Computed values

HSE06 gives Hf_W (site 1 of 2) in Al2Mo3W3 (Pmm2) (1 in 12) a mean density of states in a window of roughly ±0.4 eV centred on EF of 0.309 states/eV per atom. PBEsol predicts that TiHfGe (P-62m) has a mean density of states in a window of roughly ±0.4 eV centred on EF of 0.622 states/eV per atom. r2SCAN gives H_i⁰ in Ga4CuIr3Sr2 (P-4m2) (30-atom cell) a mean density of states in a window of roughly ±0.4 eV centred on EF of 0.427 states/eV per atom. SCAN+rVV10 gives W_Nb (next to 2 Hf, 10 Nb and 2 Ti) in Nb6TiHf (Cmmm) (1 in 24) a mean density of states in a window of roughly ±0.4 eV centred on EF of 1.436 states/eV per atom. HSE06 gives Co_Ni (12-fold site) in Ni5TiSi (P4/mmm) (1 in 20) a mean density of states in a window of roughly ±0.4 eV centred on EF of 0.108 states/eV per atom. PBEsol gives a neutral Se vacancy (site 2 of 2) in Y4AsSe3 (Cmmm) (32-atom cell) a mean density of states in a window of roughly ±0.4 eV centred on EF of 0.432 states/eV per atom. optB86b-vdW gives Ce4B3C5 (Pmm2) a mean density of states in a window of roughly ±0.4 eV centred on EF of 0.873 states/eV per atom. r²SCAN+SOC predicts that V_Cu⁰ in Cu4PtLa (F-43m) (24-atom cell) has a mean density of states in a window of roughly ±0.4 eV centred on EF of 0.439 states/eV per atom. LDA gives VCl2I (Amm2) a mean density of states in a window of roughly ±0.4 eV centred on EF of 0.647 states/eV per atom, a spin polarization near EF of 85.54 % and a maximum spin magnetic moment on a single atom of 2.188 μB. optB86b-vdW gives a neutral Zr vacancy in Zr4Ni7Ge6 (Im-3m) (34-atom cell) a mean density of states in a window of roughly ±0.4 eV centred on EF of 0.704 states/eV per atom. PBEsol predicts that La_V in B2 RuV (Pm-3m) (1 in 16) has a mean density of states in a window of roughly ±0.4 eV centred on EF of 1.398 states/eV per atom. WC predicts that CaNi4Si2 (P42/mnm) has a mean density of states in a window of roughly ±0.4 eV centred on EF of 0.574 states/eV per atom. MGGAC gives MoW3Nb3Ta (R3m) a mean density of states in a window of roughly ±0.4 eV centred on EF of 0.735 states/eV per atom. HSEsol predicts that Hf_Ti⁰ (site 1 of 4) in Ti9HfGe6 (P312) (32-atom cell) has a mean density of states in a window of roughly ±0.4 eV centred on EF of 0.438 states/eV per atom. PBEsol predicts that Bi_Si (4-fold site) in Cu4MgCa2Si3 (P-4m2) (1 in 12) has a mean density of states in a window of roughly ±0.4 eV centred on EF of 0.394 states/eV per atom. r²SCAN+D3(BJ) predicts that B_i⁰ in CuTi3 (Pm-3n) (32-atom cell) has a mean density of states in a window of roughly ±0.4 eV centred on EF of 1.010 states/eV per atom.